Calculated properties

MgCrO4 in C2/m
functional: r2SCAN meta-GGA
shear modulus: 43 GPa
Young's modulus: 112 GPa